DFT results

Within HSE06, Sr2BiSbO6 in R-3 is found to have a strong optical absorption onset E_onset at 10 μm⁻¹ of 4.118 eV, a reflectivity at 589 nm of 12.31 %, a 589 nm refractive index of 2.081, a k at 589 nm of 0.000, a 193 nm refractive index of 2.030 and a k at 193 nm of 1.021.
Y₂Ga₄ScAlN₈ in Amm2, No. 38 (-3% uniaxial strain parallel to [001]) was studied in DD-r²SCANH, where its strong optical absorption onset E_onset at 10 μm⁻¹ equals 4.298 eV, its reflectivity at 589 nm equals 17.16 %, its 589 nm refractive index equals 2.414, its k at 589 nm equals 0.000, its 193 nm refractive index equals 2.938 and its k at 193 nm equals 1.520.
Within HSE06, gallium vanadate in I4₁/amd, No. 141 is found to have a strong optical absorption onset E_onset at 10 μm⁻¹ of 4.960 eV, a reflectivity at 589 nm of 12.59 %, a 589 nm refractive index of 2.100, a k at 589 nm of 0.000, a 193 nm refractive index of 2.198 and a k at 193 nm of 0.856.
CSe in Pnma (at 0.5 GPa) was studied in LDA, where its strong optical absorption onset E_onset at 10 μm⁻¹ equals 2.743 eV, its reflectivity at 589 nm equals 17.39 %, its 589 nm refractive index equals 2.430, its k at 589 nm equals 0.000, its 193 nm refractive index equals 1.107 and its k at 193 nm equals 0.229.
Within r²SCAN, silver phosphate in P4̄3n, No. 218 (+1.5% (001) biaxial strain) is found to have a strong optical absorption onset E_onset at 10 μm⁻¹ of 4.043 eV, a reflectivity at 589 nm of 12.61 %, a 589 nm refractive index of 2.099, a k at 589 nm of 0.063, a 193 nm refractive index of 2.021 and a k at 193 nm of 0.977. Experiment gives unstrained Ag3PO4 (cubic H2_1, P-43n) a refractive index of 1.975 (at 589 nm).
Pd3ZnO6 in Cmmm (-1.5% uniaxial strain along [010]) was studied in HSE06, where its strong optical absorption onset E_onset at 10 μm⁻¹ equals 2.691 eV, its reflectivity at 589 nm equals 28.86 %, its 589 nm refractive index equals 3.293, its k at 589 nm equals 0.290, its 193 nm refractive index equals 1.827 and its k at 193 nm equals 1.320.
CuSc₂AlO₅ in P3m1, No. 156 was studied in rev-vdW-DF2, where its strong optical absorption onset E_onset at 10 μm⁻¹ equals 3.178 eV, its reflectivity at 589 nm equals 14.73 %, its 589 nm refractive index equals 2.229, its k at 589 nm equals 0.172, its 193 nm refractive index equals 2.380 and its k at 193 nm equals 0.858.
Al2SeSCl2 in Pm (+1.2% uniaxial strain along [010]) was studied in r²SCAN+D3(BJ), where its strong optical absorption onset E_onset at 10 μm⁻¹ equals 4.947 eV, its reflectivity at 589 nm equals 12.15 %, its 589 nm refractive index equals 2.070, its k at 589 nm equals 0.000, its 193 nm refractive index equals 2.666 and its k at 193 nm equals 1.629.
In₂Ge₂O₅ in P3̄m1, No. 164 was studied in r²SCAN, where its strong optical absorption onset E_onset at 10 μm⁻¹ equals 1.816 eV, its reflectivity at 589 nm equals 25.84 %, its 589 nm refractive index equals 2.921, its k at 589 nm equals 0.616, its 193 nm refractive index equals 1.399 and its k at 193 nm equals 1.579.
Within revM11, SrN6 in P21/m is found to have a strong optical absorption onset E_onset at 10 μm⁻¹ of 10.71 eV, a reflectivity at 589 nm of 5.791 %, a 589 nm refractive index of 1.634, a k at 589 nm of 0.000, a 193 nm refractive index of 1.754 and a k at 193 nm of 0.000.
B20 RuGe in P2₁3, No. 198 was studied in r²SCAN0 (remark: doubtful), where its strong optical absorption onset E_onset at 10 μm⁻¹ equals 1.378 eV, its reflectivity at 589 nm equals 46.50 %, its 589 nm refractive index equals 4.841, its k at 589 nm equals 1.441, its 193 nm refractive index equals 2.715 and its k at 193 nm equals 2.203.
ScB₃N₄ in P4̄3m, No. 215 (P4̄3m site ordering) was studied in r²SCAN, where its strong optical absorption onset E_onset at 10 μm⁻¹ equals 4.090 eV, its reflectivity at 589 nm equals 18.70 %, its 589 nm refractive index equals 2.524, its k at 589 nm equals 0.000, its 193 nm refractive index equals 2.362 and its k at 193 nm equals 1.156.
HAlS₂ in Pmn2₁, No. 31 was studied in HSE06+D3(BJ), where its strong optical absorption onset E_onset at 10 μm⁻¹ equals 5.349 eV, its 193 nm refractive index equals 2.879 and its k at 193 nm equals 1.576.
Within mBJ, LuHfNO2 in Imma is found to have a strong optical absorption onset E_onset at 10 μm⁻¹ of 4.148 eV, a reflectivity at 589 nm of 15.69 %, a 589 nm refractive index of 2.312, a k at 589 nm of 0.001, a 193 nm refractive index of 2.248 and a k at 193 nm of 1.137.
NaZrPO₅ in C2/c, No. 15 (+3.6% (001) biaxial strain) was studied in PBEsol, where its strong optical absorption onset E_onset at 10 μm⁻¹ equals 4.624 eV, its reflectivity at 589 nm equals 9.877 %, its 589 nm refractive index equals 1.917, its k at 589 nm equals 0.000 and its 193 nm refractive index equals 1.706.
Within PBEsol, Ca₃In₂O₆ in I4/mmm, No. 139 (P = 3 GPa) is found to have a strong optical absorption onset E_onset at 10 μm⁻¹ of 3.877 eV, a reflectivity at 589 nm of 16.60 %, a 589 nm refractive index of 2.365, a k at 589 nm of 0.139, a 193 nm refractive index of 2.281 and a k at 193 nm of 1.329.